Computed values

We ran LAK on r2SCAN geometries on an O atom (bonded to 2 In, 1 Ga and 1 Zn; 2.86 Å from the defect) at an O vacancy holding one H (charge +1; as H on metal; the missing O was bonded to 1 In, 1 Ga and 1 Zn; nearest metals Zn at 1.9 Å, In at 2.1 Å, Ga at 2.7 Å, Zn at 3.4 Å and Zn at 3.4 Å) in amorphous InGaZnO4 of low density (5.53 g/cm³) (remark: such values missed their lab check; a learned potential made the glass; includes a lasting rearrangement of the glass) and found that its quadrupole coupling C_Q of ¹⁷O is -2.35 MHz.